Computed values

crystal & case & method & remark & isotropic ²⁹Si hyperfine parameter A_iso [MHz] & A_dip(²⁹Si) (A∥ = A_iso + 2A_dip) [MHz] \\
\hline
Si (silicon) & Al_Si-O_i pair, charge 0, spin 1/2, about Cs symmetry, nucleus: Si with 4 Si at 2.31 to 2.36 Å, 2.31 Å from the atom with the most spin & HSE06 & this charge is never the stable one; probably depends on the cell's size; sensitive to the k-mesh; rough, as it's sensitive to the k-mesh; the isotropic part lacks core polarization & -2.90 & -5.28 \\